First-principles data

a-InGaO (In:Ga = 1:2), 48 Ga atoms, defect-free, quenched sample 8 by r²SCAN (remark: not checked against measurements; a learned potential made the glass) => Ga 1s XPS binding energy shift from the all-Ga average (initial-state approximation, mean of the 31 sites coordinated to 4 O) 0.05 eV, Ga 1s XPS binding energy shift from the all-Ga average (initial-state approximation, mean of the 15 sites coordinated to 5 O) -0.06 eV
a-GaZnO (Ga:Zn = 2:1), 48 Ga atoms, defect-free, quenched sample 3 by r²SCAN (remark: not checked against measurements; a learned potential made the glass) => Ga 1s XPS binding energy shift from the all-Ga average (initial-state approximation, mean of the 37 sites coordinated to 4 O) 0.04 eV, Ga 1s XPS binding energy shift from the all-Ga average (initial-state approximation, mean of the 11 sites coordinated to 5 O) -0.13 eV